With PET-OMat-S (machine-learned potential), we obtain for ε-dititanium nitride [P4₂/mnm, No. 136] (+0.75% uniaxial strain parallel to [110]) a wavenumber of the lowest-lying optical phonon at the Brillouin zone centre (negative if imaginary) of -238.4 cm-1.
Calculations on monoclinic Si₄SrY₃ [Cm, No. 8] with PET-OMAD-S (machine-learned potential) yield an E_form of -0.77 eV/atom.
Calculations on tetragonal CdMg₄SSe₄ [I4̄m2, No. 119] with PET-OMAD-S (machine-learned potential) (remark: without LO-TO splitting) yield a maximum zone-center phonon frequency (no LO-TO splitting) of 341 cm-1.
With LDA, we obtain for tetragonal Ag₂F₈LaSc [I4/mmm, No. 139] an effective mass of electrons of 0.57 m₀.
With HSE03, we obtain for tetragonal Au₂MgMnN₂Ni₄ [I4/mmm, No. 139] (remark: not the ground state) a net magnetization of 0.56 μB/atom.
With BLYP, we obtain for tetragonal CrIrTa₂ [P4/mmm, No. 123] (remark: without LO-TO splitting) a maximum zone-center phonon frequency (no LO-TO splitting) of 251 cm-1.
With PBEsol, we obtain for orthorhombic Br₂Cl₃Cs₂ISn₂ [Amm2, No. 38] (remark: doubtful: the cell and its end members may not have kept one structure) an E_mix (ref. Cs₂Sn₂Cl₅I and Cs₂Sn₂Br₅I, both Amm2) of -2.067 meV atom⁻¹.
Calculations on tetragonal ordered CdSe₀.₅Te₀.₅ [P4̄m2, No. 115] (-2.25% uniaxial strain parallel to [001]) with HSE06 yield a volume of 31.9 Å³/atom.